Simulation summary

| compound | space group | method | ⟨dNN⟩ (Rh site, 11-fold coordination) [angstrom] |
|---|---|---|---|
| RhAg2Cu2Al5 | #8 | r²SCAN | 2.655 |